Simulation summary

isolated Sn adatom on the clean p(2×2) buckled-dimer Si(100) surface | transition-state theory on rev-vdW-DF2 with r²SCAN+rVV10's prefactor (remark: the same calculation in r2SCAN+rVV10 missed its lab check on barriers; probably depends on the cell's size; assumes that the spin changes freely along the path) | rate per path of hopping in the second easiest direction (25 °C) 6700 s⁻¹ | rate per path of hopping in the second easiest direction (100 °C) 390000 s⁻¹ | rate per path of hopping in the second easiest direction (250 °C) 4.1e+07 s⁻¹ | rate per path of hopping in the second easiest direction (400 °C) 5.3e+08 s⁻¹
a single Ag adatom on hydroxylated α-Al2O3(0001), with 15.3 bridging OH per nm² | transition-state theory on rev-vdW-DF2 with r²SCAN+rVV10's prefactor (remark: the same calculation in r2SCAN+rVV10 missed its lab check on barriers) | rate per path of hopping in the second easiest direction (25 °C) 2.9e+07 s⁻¹ | rate per path of hopping in the second easiest direction (100 °C) 2.6e+08 s⁻¹ | rate per path of hopping in the second easiest direction (250 °C) 3.1e+09 s⁻¹ | rate per path of hopping in the second easiest direction (400 °C) 1.2e+10 s⁻¹
one adsorbed Si atom on an Ru(101̄0) substrate | transition-state theory on RPBE with PBEsol's prefactor (remark: the same calculation in r2SCAN+rVV10 missed its lab check on barriers; the program warned about an electronic state; the slab's magnetism may be an artefact) | rate per path of hopping in the second easiest direction (25 °C) 2.3e-07 s⁻¹ | rate per path of hopping in the second easiest direction (100 °C) 0.0017 s⁻¹ | rate per path of hopping in the second easiest direction (250 °C) 45 s⁻¹ | rate per path of hopping in the second easiest direction (400 °C) 13000 s⁻¹
one Pt atom adsorbed on the Cu(110) slab with an applied equibiaxial tensile strain of 3% | transition-state theory on r²SCAN+rVV10 (remark: not checked against measurements; the adatom is metastable, as it's lower once it enters or rearranges the surface) | rate per path of hopping in the second easiest direction (25 °C) 1.6e-20 s⁻¹ | rate per path of hopping in the second easiest direction (100 °C) 4.3e-14 s⁻¹ | rate per path of hopping in the second easiest direction (250 °C) 9.2e-07 s⁻¹ | rate per path of hopping in the second easiest direction (400 °C) 0.011 s⁻¹